First-principles data

PET-OMat-S (machine-learned potential) run on GeNi3Pd3Si5 (P4mm), Fe_Ni (site 2 of 3), 1 in every 12 substituted finished: substitution energy = 0.11 eV
DFT (LDA) run on Co3Si (P63/mmc), Mo_Co, 1 in every 18 substituted (remark: doubtful: it includes the strain energy of another functional's geometry) finished: substitution energy = 0.65 eV